DFT results

Q: What does HLE17 give for CsCl-type BaS?
A: The harmonic average of the effective mass of holes over crystal directions is 0.593 m₀.

Task: estimate the HSE06+D3 result for C4H3OsO4P [Cc, No. 9] (cell parameters taken from C4H3FeO4P) (remark: doubtful: two programs disagree under rVV10).
Answer: harmonic average of the effective mass of holes over crystal directions 5.691 m₀